Compound & Symmetry & Theory & Average first-shell bond length around the Ti site [Å] \\
\hline
PbTi4O9 & C2, #5 & HSE06 & 1.877 \\